Computed values

With rVV10, we obtain for C2 N2 (No. 61) (2 GPa) a calculated E_gap of 4.0 eV.
Calculations on Ga4 O12 Sb1 Sc3 (No. 3) with mBJ yield a calculated E_gap of 3.7 eV.
With HISS, we obtain for Br1 Co1 F1 (No. 11) a calculated E_gap of 4.5 eV.
Calculations on Bi1 Cu1 Ge1 (No. 216) with HSE06 yield a calculated E_gap of 0.0 eV.
With AM05, we obtain for Al6 Ga2 Ru1 (No. 189) a calculated E_gap of 0.0 eV.
With TPSS, we obtain for Mn2 N1 (No. 194) (biaxially strained by +1.2% in the (0001) plane) a calculated E_gap of 0.0 eV.
With HSE06, we obtain for In1 Se2 Y1 (No. 166) a calculated E_gap of 1.3 eV.
With LC-ωPBE, we obtain for ordered Sc0.75Al0.25N (No. 12) a calculated E_gap of 6.2 eV.
Calculations on Au2 Ba1 Se4 Sn1 (No. 23) with HSE06 yield a calculated E_gap of 1.4 eV.
Calculations on Ni3 Ti5 (No. 123) with vdW-DF3-opt2 yield a calculated E_gap of 0.0 eV.
Calculations on Rb2K2SeS (Pmn21) (+1% biaxial strain in the (010) plane) with CAM-B3LYP yield a calculated E_gap of 5.7 eV.
Calculations on Mg3 O7 Zn4 (No. 160) (biaxially strained by +2% in the (0001) plane) with HSE06 yield a calculated E_gap of 2.9 eV.